compound; space group; method; result
Hf2NbSn; P4/mmm; r²SCAN; "wavelength (dip in reflectance) 520 nm; reflectance (dip in reflectance) 47 %"
Ba8In2Bi; C2/m, monoclinic; r²SCAN; states at Fermi level with spin-orbit coupling 0.47 per eV per atom
Ni2PTe2; P63/mmc, hexagonal; r²SCAN+rVV10; "mean Bader charge (Ni) 0.14 e; mean Bader charge (P) -0.24 e; mean Bader charge (Te) -0.02 e"
Y2IrPdGa4; Amm2; r²SCAN; "nearest neighbours (Ga–Ga) 2.58 Å; nearest neighbours (Ir–Ga) 2.61 Å; nearest neighbours (Pd–Ga) 2.62 Å; nearest neighbours (Y–Ir) 2.92 Å; nearest neighbours (Y–Pd) 2.92 Å"